Calculated properties

Calculations on the point defect N_C in tetragonal lanthanum dicarbide (1 out of 16) with AM05 (remark: doubtful: it includes the strain energy of another functional's geometry) yield a substitutional energy of -1.98 eV.

Calculations on the point defect Li_Ru in Heusler TiRu₂Al [Fm3̄m] (1 out of 16) with rev-vdW-DF2 (remark: doubtful: it includes the strain energy of another functional's geometry) yield a substitutional energy of 0.98 eV.

Calculations on the point defect Si_As in AlAs (aluminum arsenide) (1 out of 16) with DFT (PBEsol) (remark: doubtful: it includes the strain energy of another functional's geometry) yield a substitutional energy of 2.05 eV.

With DFT (PBEsol), we obtain for the point defect C_B in V₅B₂Si [Fmmm] (1 out of 8) a substitutional energy of 0.34 eV.